Formula  Space group  Case  Theory  Remark  Result
AuLa$_2$Si  Amm2  -  DFT-PBEsol  -  resistivity at 300 K 109.2 μΩ cm
PtMo$_3$Nb$_4$  Pmmm  +4.5% biaxial strain in the (001) plane  DFT-r2SCAN  -  lattice constant a 3.407 Å; lattice constant b 4.760 Å; lattice constant c 8.592 Å; density 10.19 g/cm³; mean distance to the nearest neighbour 2.725 Å; shortest distance from Pt to its first shell of neighbours 2.774 Å
ScTe  P-6m2  -  SOGGA  -  density of states within about 0.2 eV of the Fermi level 1.247 states/eV per atom; mean Fermi velocity 2.759 10⁵ m/s
InPO$_4$  F-43m  -  B3LYP  -  computed smallest direct gap 5.230 eV; shear modulus (Hill average) 13.59 GPa; Young's modulus (Hill average) 38.92 GPa; elastic constant C11 104.9 GPa; elastic constant C12 91.56 GPa; elastic constant C44 21.76 GPa
Ta5Nb3Pt2  Amm2  -  DFT-r2SCAN  -  density 15.00 g/cm³; mean distance to the nearest neighbour 2.775 Å; lattice constant a 3.552 Å; lattice constant b 4.384 Å; lattice constant c 22.38 Å; mean distance from Ta to its 14 nearest neighbours 3.045 Å
OsRbF$_6$  R-3m  -  DFT-PBEsol  -  elastic constant C44 4.53 GPa; largest spin moment on one atom 1.587 μB; Poisson's ratio (Hill average) 0.303; longitudinal speed of sound in a polycrystal 2.189 km/s; transverse speed of sound in a polycrystal 1.163 km/s; elastic Debye temperature 150.7 K
Au$_3$Rb$_2$CsBr$_6$  C2/m  -  B1WC  -  computed smallest direct gap 4.578 eV
AgSrCO3F  P-6m2  -  DFT-HSE06  -  computed band gap 3.52 eV
half-Heusler TiPtGe  F-43m  +2% uniaxial strain along [001], other dimensions held  DFT (LDA)  -  lowest optical phonon at the zone centre (negative if imaginary) 192.9 cm⁻¹
Zn2Ge  Fm-3m  on the lattice of Zn2Si  WC  -  density of states within about 0.2 eV of the Fermi level 0.173 states/eV per atom; mean Fermi velocity 10.72 10⁵ m/s
ZrSrN$_2$  R-3m  +3.6% biaxial strain in the (0001) plane, other dimensions held  DFT-HSE06  -  computed smallest direct gap 1.768 eV; energy relative to the unstrained cell 45.17 meV/atom; mean in-plane stress, positive in tension 13.07 GPa
BaSrNi2Si2  Imma  -  MACE-MPA-0 (machine-learned potential)  doubtful: it relaxed to a cell whose proportions differ from the given one's by over 8%  volume 25.5 Å³ per atom
AlGaInP$_3$  P6$_3$mc  -  DFT-PBEsol  -  volume 21.9 Å³ per atom
ordered In$_{2.5}$Ga$_{0.5}$S$_4$  I-4  -1% uniaxial strain along [110]  PET-OMAD-S (machine-learned potential)  -  lowest optical phonon at the zone centre (negative if imaginary) 31.40 cm⁻¹
SrClBr  R-3m  -  DFT-r2SCAN  -  volume 31.3 Å³ per atom
L12 Ir$_3$V  -  -  DFT-r2SCAN  -  resistivity at 300 K 10.9 μΩ cm
CdMgSrH$_6$  P312  -  DFT-PBEsol  -  mean electron effective mass 0.45 electron masses
AuWTi$_2$  Ama2  -  DFT-r2SCAN  -  resistivity at 300 K 66.4 μΩ cm
PtSeTe  C2/m  +0.75% shear strain between [010] and [001]  vdW-DF3-opt1  -  computed band gap 0.00 eV
MnCrV$_4$  P4/mmm  -  optB86b-vdW  -  formation energy -0.17 eV per atom
GeAs$_2$Te$_4$  R-3m  +2.4% biaxial strain in the (0001) plane, other dimensions held  r2SCAN+rVV10  without LO-TO splitting  highest zone-center phonon frequency 189 cm⁻¹
PtSn$_2$Se$_6$  P-31m  -  rVV10  -  lowest optical phonon at the zone centre (negative if imaginary) 46.54 cm⁻¹
MgHgSiGeAs4  I-4  -  optPBE-vdW  -  formation energy -0.12 eV per atom
CuRh$_2$Ir$_2$  Cm  at 20 GPa  PET-OMAD-S (machine-learned potential)  -  volume 12.6 Å³ per atom
Cs2AgCl  Cmcm  -  PET-MAD-S 1.6 (machine-learned potential)  -  volume 43.6 Å³ per atom
GaIn3P3Sb  Cm  -  DFT-PBEsol  -  formation energy -0.12 eV per atom
Al$_8$Ir$_2$RhTi  P4/mmm  -  r2SCAN+D3(BJ)-ATM  -  formation energy -0.52 eV per atom
CsPSSe$_2$  Immm  -  DFT-r2SCAN  without LO-TO splitting  highest zone-center phonon frequency 518 cm⁻¹
RuLa$_2$Ba  R3m  -  LAK  -  density of states within about 0.2 eV of the Fermi level 0.739 states/eV per atom; mean Fermi velocity 2.940 10⁵ m/s
LuNbO4  Cmcm  -  optB86b-vdW  doubtful  hole mass (harmonic mean over directions) 2.154 m_e
ordered K$_{0.5}$Na$_{0.5}$ZnBi  P4mm  -  DFT-PBEsol  -  volume 28.2 Å³ per atom
La$_2$O$_2$Se  P-3m1  at 2 GPa  revTPSS  -  computed smallest direct gap 2.584 eV